Simulation summary

short-circuited Ni(001)/PbZr0.5Ti0.5O3(001)/Ni(001) capacitor with a tetragonal P4mm film, 17-cation-layer film ending in PbO, ordered cation arrangement, fcc Ni coherently strained to the film, monodomain / PBEsol with a finer k-mesh on r2SCAN+rVV10 geometries (remark: the same calculation in r2SCAN+rVV10 missed its lab check; an interface reacted; includes any change in the interface's bonding) / change in the electron barrier on polarization switching (pointing away from the electrode minus toward it) 0.16 eV
a shorted capacitor of polar (Pca21) Hf0.5Zr0.5O2 (001) between Ti-ended TiN(111) electrodes, 8 cation planes thick, ordered alloy, rock-salt TiN strained to fit the film, abrupt single-domain model, polarization counted from cubic fluorite, with 1/2 O added and 1/2 H added for each outermost cation at its top interface, at the bottom electrode / spin-polarized r2SCAN+rVV10 on geometries relaxed without spin (remark: the same calculation in r2SCAN+rVV10 missed its lab check; includes any change in the interface's bonding) / change in the electron barrier on polarization switching (pointing away from the electrode minus toward it) 0.58 eV
a shorted capacitor of tetragonal (P4mm) PbZr0.5Ti0.5O3 (001) between Co-ended CoAl(001) electrodes, 17 cation planes thick, ending in PbO, ordered alloy, CsCl-type CoAl strained to fit the film, abrupt single-domain model / RPBE on r2SCAN+rVV10 geometries (remark: the same calculation in r2SCAN+rVV10 missed its lab check; sensitive to spin; includes any change in the interface's bonding) / change in the electron barrier on polarization switching (pointing away from the electrode minus toward it) 0.76 eV
a shorted capacitor of wurtzite Al0.67Sc0.33N (0001) between Pt(111) electrodes, 8 cation planes thick, ordered alloy with zigzag chains of the rarer cation, fcc Pt strained to fit the film, single domain, with 1/3 O added for each outermost cation at its top interface, at the top electrode / PBEsol with a finer k-mesh on r2SCAN+rVV10 geometries (remark: the same calculation in r2SCAN+rVV10 missed its lab check; an interface reacted; includes any change in the interface's bonding) / change in the electron barrier on polarization switching (pointing away from the electrode minus toward it) 0.54 eV
shorted Zn0.67Mg0.33O thin-film capacitor (wurtzite structure, (0001) orientation) with MoN(0001) electrodes terminated by nitrogen, thickness 8 cation layers, zigzag-chain ordering of the minority cation, MoN in the NiAs structure strained to the film's in-plane lattice, single domain, abrupt interfaces / LDA on r2SCAN+rVV10 geometries (remark: the same calculation in r2SCAN+rVV10 missed its lab check; an electrode reconstructed; carriers spilled into the film in r2SCAN+rVV10, so barriers and fields reflect a pinned band edge, not the interface; includes any change in the interface's bonding) / change in the electron barrier on polarization switching (pointing away from the electrode minus toward it) 0.54 eV
a shorted capacitor of wurtzite ZnO (0001) between W(110) electrodes, 8 cation planes thick, bcc W strained to fit the film, single domain / RPBE on r2SCAN+rVV10 geometries (remark: the same calculation in r2SCAN+rVV10 missed its lab check; an interface reacted; sensitive to the k-mesh; a band edge is near the Fermi level in r2SCAN+rVV10, so carriers may spill into the film; includes any change in the interface's bonding) / change in the electron barrier on polarization switching (pointing away from the electrode minus toward it) -0.16 eV
Pca2_1 ZrO2(001) ferroelectric capacitor with WSi2(110) top and bottom electrodes in short circuit, 8 cation planes thick, tetragonal WSi2 strained to fit the film, abrupt single-domain model, polarization counted from cubic fluorite / LDA on r2SCAN+rVV10 geometries (remark: the same calculation in r2SCAN+rVV10 missed its lab check; the electrode is strained by up to 7.2%; includes any change in the interface's bonding) / change in the electron barrier on polarization switching (pointing away from the electrode minus toward it) -1.00 eV
orthorhombic (Pca2_1) Hf0.5Zr0.5O2(001) ferroelectric capacitor with Ir(110) electrodes at zero bias, 8 cation layers thick, ordered alloy, fcc Ir strained to match the film, abrupt interfaces, single domain, polarization relative to cubic fluorite / RPBE on r2SCAN+rVV10 geometries (remark: the same calculation in r2SCAN+rVV10 missed its lab check; includes any change in the interface's bonding) / change in the electron barrier on polarization switching (pointing away from the electrode minus toward it) -0.37 eV
shorted Al0.86Sc0.14N thin-film capacitor (wurtzite structure, (0001) orientation) with MoN(0001) electrodes terminated by molybdenum, thickness 8 cation layers, zigzag-chain ordering of the minority cation, MoN in the NiAs structure strained to the film's in-plane lattice, single domain, abrupt interfaces / PBEsol on r2SCAN+rVV10 geometries (remark: the same calculation in r2SCAN+rVV10 missed its lab check; includes any change in the interface's bonding) / change in the electron barrier on polarization switching (pointing away from the electrode minus toward it) -0.56 eV
orthorhombic (Pca2_1) Hf0.5Zr0.5O2(001) ferroelectric capacitor with W(110) electrodes at zero bias, 8 cation planes thick, ordered alloy, bcc W strained to fit the film, abrupt single-domain model, polarization counted from cubic fluorite, with 1/2 O removed and 1/2 F added for each outermost cation at its top interface, at the top electrode / PBEsol with a finer k-mesh on r2SCAN+rVV10 geometries (remark: the same calculation in r2SCAN+rVV10 missed its lab check; includes any change in the interface's bonding) / change in the electron barrier on polarization switching (pointing away from the electrode minus toward it) -0.51 eV
a shorted capacitor of wurtzite Zn0.67Mg0.33O (0001) between Ti(0001) electrodes, 8 cation planes thick, ordered alloy with zigzag chains of the rarer cation, hcp Ti strained to fit the film, single domain / LDA on r2SCAN+rVV10 geometries (remark: the same calculation in r2SCAN+rVV10 missed its lab check; an electrode reconstructed; an interface reacted; a band edge is near the Fermi level in r2SCAN+rVV10, so carriers may spill into the film; includes any change in the interface's bonding) / change in the electron barrier on polarization switching (pointing away from the electrode minus toward it) -0.21 eV
orthorhombic (Pca2_1) Hf0.5Zr0.5O2(001) ferroelectric capacitor with Mo(110) electrodes at zero bias, 8 cation planes thick, ordered alloy, bcc Mo strained to fit the film, abrupt single-domain model, polarization counted from cubic fluorite, with 1/2 O removed and 1/2 N added for each outermost cation at its top interface, at the bottom electrode / PBEsol on r2SCAN+rVV10 geometries (remark: the same calculation in r2SCAN+rVV10 missed its lab check; includes any change in the interface's bonding) / change in the electron barrier on polarization switching (pointing away from the electrode minus toward it) 0.03 eV